First-principles data

According to r2SCAN, MgBeSn2P4 in I-4 has a density of 3.67 g/cm³, an energy above competing phases of 30 meV/atom and a cohesive energy of 3.52 eV/atom.
According to r2SCAN, tetragonal NiAlIO$_6$ in P4$_2$nm has a density of 5.69 g/cm³, an energy above competing phases of -33 meV/atom and a cohesive energy of 4.31 eV/atom.
According to r2SCAN, hexagonal Ta$_4$CN$_3$ in P$\bar{6}$m2 has a density of 14.77 g/cm³, an energy above competing phases of 106 meV/atom, a cohesive energy of 7.81 eV/atom and a states at Fermi level of 0.31 per eV per atom.
According to r2SCAN, BiIr2O6 in P-31m, No. 162 has a density of 9.91 g/cm³, an energy above competing phases of 66 meV/atom and a cohesive energy of 4.68 eV/atom.
According to r²SCAN+rVV10, MgCd2ZnTe4 in I-42m has a density of 5.26 g/cm³, an energy above competing phases of 9 meV/atom and a cohesive energy of 2.66 eV/atom.
According to r²SCAN+rVV10, 2H-barium nickel trioxide in P6$_3$/mmc has a density of 6.24 g/cm³ and a cohesive energy of 5.16 eV/atom.
According to r2SCAN, hexagonal Sc$_2$Os$_3$Al in P6$_3$/mmc has a density of 11.55 g/cm³, an energy above competing phases of 37 meV/atom, a cohesive energy of 6.49 eV/atom and a states at Fermi level of 0.87 per eV per atom.
According to PBE0, monoclinic Li$_{47}$TcO$_{23}$N in Pm has a density of 2.35 g/cm³ and an energy above competing phases of 172 meV/atom.
At the r2SCAN level, triclinic Hf$_3$Zr$_9$O$_{23}$ in P1 shows a density of 6.80 g/cm³, an energy above competing phases of 36 meV/atom and a cohesive energy of 7.55 eV/atom.
At the r2SCAN level, orthorhombic La$_4$As$_2$Se$_3$ in Immm shows a density of 5.33 g/cm³, an energy above competing phases of 70 meV/atom and a cohesive energy of 5.29 eV/atom.
At the r2SCAN level, cubic BaPtSi in P2$_1$3 shows a density of 8.04 g/cm³, an energy above competing phases of -170 meV/atom, a cohesive energy of 5.21 eV/atom and a states at Fermi level of 0.20 per eV per atom.
At the r²SCAN+rVV10 level, monoclinic GeTa$_2$O$_6$ in Cc shows a density of 7.72 g/cm³, an energy above competing phases of 37 meV/atom and a cohesive energy of 6.92 eV/atom.
At the r2SCAN level, orthorhombic GaCrSiO$_5$ in Pnnm shows a density of 4.14 g/cm³, an energy above competing phases of 16 meV/atom and a cohesive energy of 5.68 eV/atom.
According to r2SCAN, rhombohedral YSnTe$_3$ in R3m has a density of 5.72 g/cm³, a cohesive energy of 3.73 eV/atom and a states at Fermi level of 0.597 per eV per atom.
According to BEEF-vdW, trigonal GdScWO$_6$ in P321 has a density of 6.72 g/cm³.
At the r2SCAN level, triclinic Ce$_2$Gd$_4$NiO$_{12}$ in P$\bar{1}$ shows a density of 7.42 g/cm³, an energy above competing phases of 58 meV/atom and a cohesive energy of 6.54 eV/atom.
According to r²SCAN+U, tetragonal Na$_5$Ca$_4$V$_4$O$_{17}$ in I$\bar{4}$ has a density of 3.12 g/cm³ and an energy above competing phases of 24 meV/atom.
At the r²SCAN+rVV10 level, cubic InN (indium(III) nitride) in Pm$\bar{3}$n shows a density of 5.64 g/cm³, an energy above competing phases of 173 meV/atom and a cohesive energy of 3.70 eV/atom. Measurements on InN (P63mc) find a density of 6.88 g/cm³ and a cohesive energy of 3.86 eV per atom (heats of formation).
According to r2SCAN, CaZrP2 in P-3m1 has a density of 3.66 g/cm³, an energy above competing phases of 118 meV/atom, a cohesive energy of 5.01 eV/atom and a states at Fermi level of 0.13 per eV per atom.
At the r2SCAN level, orthorhombic Na$_2$CrO$_4$ (disodium chromate) in Fddd shows a density of 2.82 g/cm³, an energy above competing phases of -130 meV/atom and a cohesive energy of 4.49 eV/atom. Experimentally, Na2CrO4 (Cmcm) has a cohesive energy of 2950.1 kJ/mol (enthalpy of atomisation at 298.15 K). Experimentally, Na2CrO4 (orthorhombic, Cmcm) has a density of 2.723 g/cm³ (298 K).
According to r2SCAN, BiW2S4Cl3 in P312 has a density of 5.51 g/cm³ and a cohesive energy of 4.37 eV/atom.
At the r²SCAN+rVV10 level, BaAg8S5 in P21/m shows a density of 6.75 g/cm³, an energy above competing phases of -18 meV/atom and a cohesive energy of 3.54 eV/atom.
At the r2SCAN level, GaAl5Sb6 in P31m shows a density of 4.41 g/cm³ and a cohesive energy of 3.26 eV/atom.
According to r²SCAN+rVV10, orthorhombic Y$_3$InS in Pnma has a density of 5.29 g/cm³, an energy above competing phases of 12 meV/atom, a cohesive energy of 4.99 eV/atom and a states at Fermi level of 0.57 per eV per atom.